Computed values

r2SCAN gives the (100) surface of Zr5CrSb2 in I4/mcm a γ_surf of 1.29 J m⁻².
r2SCAN+rVV10 gives the (100) surface of AuSbTe in C2/m a γ_surf of 0.31 J m⁻².
r2SCAN+D4 gives a (11-20)-oriented surface of rhombohedral GeAs2Te4 in R3m, #160 (remark: perhaps lowered by a distortion) a γ_surf of 0.44 J m⁻².
r2SCAN+U predicts that a (01-12)-oriented surface of rhombohedral LaFe(BO3)2 in R-3, #148 has a γ_surf of 0.86 J m⁻².
r2SCAN predicts that a (116)-oriented surface of tetragonal Ni3Pt4Ga in I4/mmm, #139 has a γ_surf of 1.83 J m⁻².
r2SCAN+rVV10 gives a (110)-oriented surface of tetragonal RhAu4 in I4/m, #87 a γ_surf of 1.67 J m⁻².
r2SCAN predicts that a (112)-oriented surface of tetragonal Cu5Ga9Se16 in P-4m2, #115 has a γ_surf of 0.46 J m⁻².
r2SCAN predicts that a (110)-oriented surface of tetragonal Sc16Al47Si in I4/mmm, #139 has a γ_surf of 1.43 J m⁻².
r2SCAN+rVV10 predicts that a (10-11)-oriented surface of rhombohedral RbBiS2 in R-3m, #166 has a γ_surf of 0.42 J m⁻².
r2SCAN predicts that the (0001) surface of AgIrS2 in R-3m (remark: may be polar) has a γ_surf of 1.04 J m⁻².
r2SCAN predicts that a (110)-oriented surface of orthorhombic Gd2O2(CO3) in Cmcm, #63 has a γ_surf of 0.65 J m⁻².
r2SCAN gives a (11-1)-oriented surface of monoclinic Al2Si2O7 in C2/c, #15 a γ_surf of 1.12 J m⁻².
r2SCAN gives a (11-20)-oriented surface of rhombohedral MgHgTe2 in R3m, #160 a γ_surf of 0.26 J m⁻².
r2SCAN gives a (001)-oriented surface of tetragonal KRuO4 in I4_1/a, #88 a γ_surf of 0.19 J m⁻².
r2SCAN+rVV10 predicts that a (100)-oriented surface of triclinic Ag2HgSnTe2S2 in P1, #1 (remark: may be polar) has a γ_surf of 0.42 J m⁻².
r2SCAN predicts that a (211)-oriented surface of tetragonal WMo8 in I4/mmm, #139 has a γ_surf of 3.32 J m⁻².